Computed values

With DFT (r2SCAN), we obtain for NbSi7O16 in P1 a mean atomic volume of 15.9 Å3/atom.